Q: What does r2SCAN meta-GGA give for an O atom (bonded to 2 In and 1 Zn; 3.53 Å from the defect) at an O vacancy (charge 0; the missing O was bonded to 2 In and 2 Zn; nearest metals In at 1.6 Å, Zn at 1.8 Å, Zn at 2.1 Å, In at 2.3 Å and Ga at 3.7 Å) in amorphous In-Ga-Zn-O (In:Ga:Zn = 5:1:6) (remark: not checked against measurements; a learned potential made the glass; with the core hole its sign may differ)?
A: The initial-state contribution to the O 1s binding energy shift from the average over O atoms in the defect-free film is -0.30 eV and the initial-state ΔBE(O 1s) vs. the same atom without the defect is -0.04 eV.

Task: estimate the PBE0-D3(BJ) result for the gas-phase reaction Nb(OEt)5 → NbH(OEt)4 + MeCHO.
Answer: imaginary frequency of the transition state (absolute value) 81 cm^-1, TS C-H bond distance (cleaving bond) 2.277 Å, TS Nb-O bond distance (cleaving bond) 2.475 Å and TS Nb-H bond distance (bond being made) 1.826 Å

Task: estimate the rev-vdW-DF2 result for dissociation of adsorbed CH3CC into CH2CC* and H* on Si-terminated t-MoSi2(112) (tetragonal) (remark: not checked against measurements; the surface itself rearranges).
Answer: energy change of the surface reaction, each species adsorbed on its own 0.45 eV

Q: What does B3LYP-D4/C-PCM give for the first transition state in the aqueous cleavage of the Si-Si bond of SiH(SiH3)(OH)-SiH3 (a cluster model of silicon) by water (3 further explicit waters, in pure water, associative path; at this point: Si-O forms and 2 H transfers)?
A: The r(Si–Si_leaving) is 2.361 Å, the unsigned wavenumber of the imaginary mode is 631 cm^-1, the internuclear distance of the nascent Si–O bond is 1.849 Å and the attack angle relative to the bond to the leaving group is 94 deg.

Task: estimate the r2SCAN+rVV10 with HSE06 band edges result for a Ru interstitial defect in zinc-blende InSb (remark: a lower state may be missing; a further charge may be stable; the guest may have taken a host atom's site; this method missed its lab check).
Answer: q_max (stable charge states) 1 e

Task: estimate the PW6B95-D3(BJ)//ωB97X-D3(BJ) result for the reactant complex of the gas-phase oxidative addition Ir(acac)(CO) + CH3CH2I → Ir(C2H5)(acac)I(CO) (singlet; acac: acetylacetonate) (remark: not checked against measurements).
Answer: ΔH(298 K) relative to separated reactants -146.5 kJ/mol

Task: estimate the r2SCAN + Boltzmann transport with a constant mean free path result for Li2CuP (P63/mmc) (r2SCAN structure) (remark: this method missed its lab check; the bands' parts of the mean Hall coefficient nearly cancel, so unequal scattering could change even its sign; so anisotropic that a polycrystal's value can lie far from the mean).
Answer: ordinary R_H at 295 K (H ∥ a, low-field limit, negative if electron-like) -22.6 ×10⁻¹⁰ m³/C, ordinary Hall resistivity per unit field ρ_H/B at 295 K for weak B along c (negative for electron-like conduction) 31.8 ×10⁻¹⁰ m³/C and orientation-averaged normal Hall coefficient at 295 K (low field, negative for n-type conduction) -4.47 ×10⁻¹⁰ m³/C

Q: What does transition-state theory on rev-vdW-DF2//r2SCAN+rVV10 give for MoCl5 adsorbed on a full inhibitor layer of acetic acid (bound by AcOH → C2H3O2* + ½ H2; 5.6 per nm²), less one molecule per cell, on pristine (100) surface of TiN (1.78 nm² surface unit cell, gas-phase pressure of 10 Pa) (remark: not checked against measurements; with estimated vibrations)?
A: The log10(θ) at adsorption-desorption equilibrium for the intact molecule, 400 °C, reactions ignored is 0.0.

Q: What does HSE06 hybrid DFT give for a pair made of a substitutional B atom and a lattice vacancy in diamond cubic Si (Fd-3m, cubic) (defect charge -1, total spin 1, approximate point group C3v) (remark: such values missed their lab check; not corrected for spin contamination)?
A: The ZFS parameter D (spin-spin only) is 822 MHz and the spin-spin ZFS parameter abs(E_SS) is 0.00 MHz.

Q: What does harmonic transition-state theory on optB88-vdW//rev-vdW-DF2 give for the reaction CH2CH* + O* → C2H2* + OH* on Ru(0001) (remark: the same calculation in rev-vdW-DF2 missed its lab check on barriers)?
A: The log10(k_f/s⁻¹) at 200 °C, per site at unit coverages is -0.7, the log10(k_f/s⁻¹) at 300 °C, per site at unit coverages is 1.7, the log10(k_f/s⁻¹) at 400 °C, per site at unit coverages is 3.4 and the log10 of the reverse rate constant in s⁻¹ at 300 °C, per site at unit coverages is 3.3.

Task: estimate the r2SCAN meta-GGA result for an O atom (bonded to 2 Ga and 1 Zn at 1.87 to 1.95 Å) in amorphous In-Ga-Zn-O (In:Ga:Zn = 2:2:1) (pristine, quenched model 7) (remark: such values missed their lab check; a learned potential made the glass).
Answer: ¹⁷O quadrupole coupling constant (C_Q) 3.67 MHz and η_Q 0.54

Q: What does RPBE on rescaled r2SCAN geometries give for a free-standing 0.73 nm thick (111) film of Mo (Im-3m) (8 atomic layers, with 5.8 Cl atoms/nm² adsorbed in an ordered layer on the top face, 300 K, current along [1-21]) (remark: not checked against measurements)?
A: The ballistic conductance normalised to width is 5.84 G₀/nm, the G_ballistic/A is 0.617 ×10¹⁵ S/m², the Sharvin conductance per unit area relative to the bulk value is 0.510, the conductivity relative to bulk at the same constant relaxation time is 0.160 and the ballistic conductance normalised by that of the bare film for the same transport direction is 0.811.

Q: What does HSE06 (partly with r2SCAN force constants) + T-matrix and Boltzmann transport give for La incorporated on the Ge sublattice in zinc-blende Ge0.5Si0.5 (F-43m, cubic) (ordered model, q = -1, La relaxed off-site, interstitial–vacancy-like geometry, without phonon–carrier scattering, n_def = 1×10²⁰ cm⁻³) (remark: the same calculation in r2SCAN missed its lab check on dopants that give free carriers; from a small supercell, whose images affect the defect strongly; the real, disordered material conducts heat much less well; rough, as an atom is too loosely held to be harmonic)?
A: The lattice thermal conductivity κ_L at room temperature for a boundary mean free path of 20 nm is 5.98 W m-1 K-1, the lattice thermal conductivity κ_L at room temperature for a boundary mean free path of 100 nm is 9.56 W m-1 K-1 and the lattice thermal conductivity κ_L at room temperature for a boundary mean free path of 1000 nm is 12.7 W m-1 K-1.

Q: What does ωB97M-V/SMD//B3LYP-D4 with no outer waters and a literature proton hydration energy give for the aqueous equilibrium [WO(OH)2(H2O)3]²⁺ ⇌ [WO2(OH)(H2O)3]⁺ + H⁺ (remark: this method missed its lab check; the method's mean absolute error on like measurements is 4.1 log units)?
A: The −log₁₀ K_a (T = 25 °C) is -14.4 and the standard Gibbs free energy change for the reaction at 25 °C is -82.1 kJ/mol.

Q: What does LC-ωPBE-D3(BJ)/SMD//B3LYP-D4 give for the aqueous reaction CH3COOH + Ga(OH)2(PH2)(H2O) → Ga(OH)2(OC(O)(CH3))(H2O) + PH3 (undissociated molecules at 1 mol/L in pure water, no explicit solvent) (remark: checked against only a few measurements)?
A: The Gibbs free energy change for the reaction at 25 °C is -32.8 kJ/mol.

Task: estimate the PBEsol ΔSCF on HSE06 geometries result for an Al atom (bonded to 4 O at 1.74 to 1.86 Å; 2.3 Å from the defect's centre; 4.1 Å into the amorphous Al2O3 from the interface at the N face (000-1) of Al0.25Ga0.75N) at an O vacancy (charge 0; 3.2 Å into the amorphous Al2O3 from the interface at the N face (000-1) of Al0.25Ga0.75N) in a stack of Al2O3-on-Al0.25Ga0.75N heterostructure with (0001) substrate orientation (remark: atoms' shifts narrowly missed their lab check; one small model of the interface; the glass has partly ordered; the frozen core made Al's shifts 12% off in test molecules; includes this model's interface dipole).
Answer: Al 2p core-level shift (CLS) from the mean binding energy inside the Al0.25Ga0.75N in the absence of the defect 0.97 eV, initial-state Al 2p CLS vs. the mean line of the defect-free Al0.25Ga0.75N interior 0.76 eV and screening contribution to the Al 2p core-level shift, referenced to the average inside the Al0.25Ga0.75N without the defect 0.21 eV

Task: estimate the ωB97M-V//ωB97X-D3(BJ) result for gaseous Ir(C5Me5)(CO)2 (name: dicarbonyl(pentamethylcyclopentadienyl)iridium).
Answer: C(2p) character of the hole left by vertical ionisation 60 %, Ir(5d) character of the hole left by vertical ionisation 19 %, O(2p) character of the hole left by vertical ionisation 12 %, H(1s) character of the hole left by vertical ionisation 5 % and root-mean-square radius of the orbital emptied on vertical ionisation 2.3 Å

Q: What does r2SCAN meta-GGA give for a pair made of B incorporated on the Si sublattice and B incorporated on the Si sublattice in low quartz (SiO2) (charge -1, C1 symmetry, local vibrational mode: the 2nd highest of 3, shared by the defect's B and B, in a phonon gap) (remark: its lab check passed, but had no case like this; may lie within the host's longitudinal optical band)?
A: The harm. freq. is 910 cm^-1 and the vibrational frequency in the harmonic approximation with boron-10 substituted for both of the defect's boron-11 atoms is 933 cm^-1.

Q: What does PBEsol on HSE06 geometries give for Cu on Si's site in Si2N2O (Cmc21) (charge -2, spin 1/2, about C1 symmetry, nucleus: Si with 1 O at 1.63 Å and 3 N at 1.65 to 1.74 Å, 2.98 Å from the atom with the most spin) (remark: the isotropic part lacks core polarization)?
A: The A_iso(²⁹Si) is 6.07 MHz and the axial component b of the ²⁹Si hyperfine tensor (A∥ = a + 2b) is 0.57 MHz.

Task: estimate the binary-encounter-Bethe (BEB) theory on Hartree-Fock orbitals with an ωB97M-V threshold result for gaseous MnOCl2 (name: dichlorooxomanganese) (remark: not checked against measurements; its ionization threshold is unsure; Hartree-Fock's electronic state may differ from DFT's).
Answer: total cross section for ionization by electron impact at 100 eV 9.55 Å², total cross section for ionization by electron impact at 200 eV 7.86 Å², total cross section for ionization by electron impact at 500 eV 4.81 Å² and total cross section for ionization by electron impact at 1000 eV 2.97 Å²

Q: What does DFT (PBEsol) give for diffusion of the Ni self-interstitial along the (111) twin boundary in MnP-type NiSi (remark: not checked against measurements; a path might leave an antisite behind)?
A: The migration activation energy E_a,m parallel to [1-10] is 2.10 eV, the migration energy barrier for the in-plane direction perpendicular to [1-10] is 2.27 eV, the lowest-direction migration energy relative to bulk is 0.08 eV and the migration barrier in the easiest direction minus the bulk's, plus the segregation energy is -1.13 eV.

Task: estimate the HSE06 on r2SCAN geometries result for an O atom (bonded to 1 In, 1 Ga and 2 Zn; 3.72 Å from the defect) at interstitial H (charge +1; as a hydroxyl; nearest metals Zn at 2.4 Å, Zn at 2.5 Å, Zn at 2.6 Å, Ga at 2.6 Å and In at 2.6 Å) in amorphous InGaZnO4 cooled from the melt at 270 K/ps (remark: such values missed their lab check; a learned potential made the glass).
Answer: ¹⁷O quadrupole coupling constant (C_Q) 2.97 MHz

Task: estimate the rev-vdW-DF2 result for CCHCO adsorbed on Ir(111) (remark: this method missed its lab check).
Answer: formation energy (gas-phase references: CH4, H2O, H2) 3.51 eV

Q: What does ωB97M-V//ωB97X-D3(BJ) give for gaseous Ir(OH)2⁺ (singlet, cation of: dihydroxoiridium)?
A: The relative electronic energy of the triplet (singlet = 0) is 0.21 eV and the electronic spin-state splitting (quintet minus singlet) is 0.60 eV.